Simulation summary

Formula & System & Method & Remark & Result \\
\hline
Si(100)(2×1)-F, one F atop each dimer atom & etch step (*O)2(*SiF)SiF + F(g) → (*O)(*SiF)SiF2 + *O• (F• breaking the Si-O back bond, from the Si side; O inserted in two of its back bonds), 1.18 nm² cell & r2SCAN+rVV10 & this method missed its lab check on barriers; a barrierless path may exist; its electronic state is in doubt; other bonds change too; semilocal DFT tends to lower or remove radicals' barriers; the saddle covers only a later part of the step; the saddle covers only part of the step & barrier height for the reverse reaction 1.40 eV \\
amorphous SiO2 with 4.1 OH/nm² & reaction O-SiH(NMe2)2* + H2O → O-SiH(NMe2)(OH)* + HNMe2 (co-reactant's ligand exchange; following O-H* + SiH(NMe2)3 → O-SiH(NMe2)2* + HNMe2; the grafted Si is bonded to one O of the surface), 1.45 nm² cell & ωB97M-V//r2SCAN+rVV10 & r2SCAN+rVV10 missed its lab check on barriers; a higher saddle may lie on the way; one patch of a glass that a learned potential made; the by-product is still bonded & Ea,rev (from adsorbed products) 0.45 eV \\